K substituting for Au at the Σ7 (321)[-111] symmetric tilt grain boundary in fcc Au, one K atom per 0.32 nm² of boundary, pulled along its normal at 0 K with the lateral lattice held, 44-site bicrystal 5.1 Å across at its narrowest with boundaries 12 Å apart, strain counted from the clean bicrystal's length by r²SCAN (remark: a rearranged structure's, as it gave way in part first, so it may depend much on the loading steps) → distance between the Au-Au neighbours that the load stretches most (at the highest stress) 5.99 Å, radius of the largest void, to the nearest nucleus (at the highest stress) 2.8 Å, largest lateral slip between neighbouring atoms (at the highest stress) 2.6 Å